{"formula": "TiPd2Zn", "sg": "P4/mmm", "xc": "TM", "remark": "doubtful: it includes the strain energy of another functional's geometry", "ΔH_f [eV per atom]": -0.53}
{"formula": "ZrV2C", "sg": "Cmcm", "xc": "optB88-vdW", "ΔH_f [eV per atom]": -0.36}
{"formula": "AuCu4In2Sn", "sg": "Pmm2", "xc": "MS-B86bl", "remark": "doubtful: it includes the strain energy of another functional's geometry", "ΔH_f [eV per atom]": 0.04}
{"formula": "Hf4CN3", "sg": "P4/mmm", "xc": "LDA", "ΔH_f [eV per atom]": -1.95}
{"formula": "MoVRuC", "sg": "P-3m1", "xc": "GGA-PBEsol", "ΔH_f [eV per atom]": -0.21}
{"formula": "Cu3Ni2", "sg": "C2/m", "xc": "rev-vdW-DF2", "remark": "doubtful: it includes the strain energy of another functional's geometry", "ΔH_f [eV per atom]": 0.07}
{"formula": "SbOBr", "sg": "P4/nmm", "xc": "r²SCAN", "remark": "doubtful: it includes the strain energy of another functional's geometry", "ΔH_f [eV per atom]": -1.16}
{"formula": "ordered Cd0.75Zn0.25Se", "sg": "R3m", "xc": "MACE-MPA-0 (machine-learned potential)", "ΔH_f [eV per atom]": -0.64}
{"formula": "ordered MgS0.2Te0.8", "sg": "I-4", "xc": "GGA-PBEsol", "ΔH_f [eV per atom]": -0.93}
{"formula": "CsRb3K2Tl2Te4", "sg": "Pm", "xc": "r2SCAN+SOC", "ΔH_f [eV per atom]": -0.95}
{"formula": "Ba3Bi2Se6", "sg": "R-3m", "xc": "GGA-PBEsol", "remark": "doubtful: it includes the strain energy of another functional's geometry", "ΔH_f [eV per atom]": -1.24}
{"formula": "ordered GeSe1.5S0.5", "sg": "Fmm2", "xc": "r²SCAN", "ΔH_f [eV per atom]": 0.04}
{"formula": "RbLiMoO4", "sg": "I-4", "xc": "r²SCAN", "ΔH_f [eV per atom]": -2.31}
{"formula": "MgPb2SnSe3S", "sg": "Pm", "xc": "r²SCAN", "ΔH_f [eV per atom]": -0.77}
{"formula": "Ga7NP3As3", "sg": "R3m", "xc": "PET-OMat-S+D3(BJ) (machine-learned potential)", "ΔH_f [eV per atom]": -0.25}
{"formula": "SrHfSb", "sg": "I4/mmm", "xc": "r²SCAN", "ΔH_f [eV per atom]": -0.70}